DFT results

CuAgIn2S2Se2 (P1) by LDA => energy of mixing from AgInSSe and CuInSSe in the Cc structure 3.629 meV/atom